Within r2SCAN+rVV10, bis(ethylcyclopentadienyl)ruthenium adsorbed on a full inhibitor layer of butanethiol (bound by BuSH + NH2* → C4H9S* + NH3; 3.4 per nm²), less one molecule per cell, on Si(100)-(2×1), with one NH2 and one H on each dimer, and every NH2 on the same side of the row (1.18 nm² cell) (remark: crowded by its periodic images) is found to have a nearest-neighbour distance from the molecule's Ru to inhibitor H of 3.13 Å and a vertical distance of the precursor's Ru above the undisturbed layer's highest heavy atom of -0.4 Å.
Within r2SCAN+rVV10, bis(ethylcyclopentadienyl)ruthenium adsorbed on a full inhibitor layer of butanethiol (bound by BuSH → C4H9S* + ½ H2; 5.9 per nm²) on bare Cu(100) (1.01 nm² cell) (remark: crowded by its periodic images) is found to have a nearest-neighbour distance from the molecule's Ru to inhibitor H of 3.01 Å, a vertical distance of the precursor's Ru above the undisturbed layer's highest heavy atom of 3.3 Å and a net Bader charge of the adsorbed molecule of 0.02 e.